Q: What does DFT-PBE give for PdSi2Ti (P21/m, monoclinic)?
A: The DOS within ~0.2 eV of EF is 0.348 states/eV per atom.

Task: estimate the PBE+D3(BJ) result for a sheet of HfTaSe4 (P2/m) (1 layer) (remark: doubtful).
Answer: DOS within ~0.2 eV of EF 0.385 states/eV per atom

Q: What does DFT-PBE give for Al2CS (R-3m, rhombohedral) (remark: doubtful)?
A: The DOS within ~0.2 eV of EF is 0.038 states/eV per atom.

Task: estimate the PBEsol+D3 result for BC5Li(010) (Amm2, orthorhombic) (3.8 Å thin film).
Answer: DOS within ~0.2 eV of EF 0.170 states/eV per atom